First-principles data

DFT (PBEsol) run on ordered NbAs₀.₅P₀.₅ (space group Pc, #7), +3.6% [100]/[010] shear strain (remark: without LO-TO splitting) finished: highest optical phonon frequency at Γ = 375 1/cm
DFT (r2SCAN) run on TiMo₃ (space group Immm, #71) finished: atomic volume = 16 Å³/atom
SCAN+rVV10 run on gamma-triphosphorus pentanitride (space group Imm2, #44), -3% [100] uniaxial strain finished: E(ε) − E(0) = 24.95 meV atom⁻¹, tension-positive uniaxial stress = -29.63 GPa
DFT (LDA) run on D019 MoCo3 (space group P63/mmc) finished: total magnetic moment per atom = 0.1 μB/atom
SevenNet-l3i5 (machine-learned potential) run on NbRuIrMo (space group Pmmm, #47) finished: atomic volume = 16 Å³/atom
optB88-vdW run on PdSe2Br6 (space group P-1) finished: lowest zone-center optical phonon frequency (negative if imaginary) = 41.14 1/cm
DFT (r2SCAN) run on Zr₅Co (space group P4/mmm, #123) finished: atomic volume = 21 Å³/atom
DFT (r2SCAN) run on SrGa₂Al₄ (space group Cmmm, #65) finished: atomic volume = 20 Å³/atom
DFT (PBEsol) run on Ca3Sn2PbTe6 (space group C2/m) finished: lowest zone-center optical phonon frequency (negative if imaginary) = 29.02 1/cm
DFT (r2SCAN) run on CsKP2O4 (space group C2) (remark: doubtful: two programs disagree under PBEsol) finished: length of lattice vector b = 9.775 Å
PET-OMAD-S (machine-learned potential) run on ordered Sc₀.₇₅Al₀.₂₅N (space group C2/m, #12) finished: atomic volume = 10 Å³/atom
DFT (PBEsol) run on Hg₃SSe₂ (space group C2/c, #15) finished: atomic volume = 25 Å³/atom